First-principles data

compound	system	functional	distance from the sheet's mid-plane [Å]	lateral distance from the defect's centre [Å]	shortest distance from the guest Cl to the sheet's N [Å]
single Cl atom on free-standing h-BN (monolayer), four-atom vacancy of one N and its three neighbours, 6 rim atoms → O	at a site away from the opening	r2SCAN+rVV10	2.56	4.94	2.54